DFT results

TASK gives interstitial Si near the interface of SiO2 on Si3N4 (6.6 Å into the amorphous Si3N4 from interface 2, bonded to 4 N at charge +4, bonded to 1 H + 2 N + 1 Si at charge -2) (remark: one site in one model; shallow levels aren't counted; includes a wider rearrangement of the stack; the defect moves or rebonds away from this site) a stable charge state at the VBM of amorphous Si3N4 of 4 e and a q(E_F = E_CBM), a-Si3N4 of -2 e.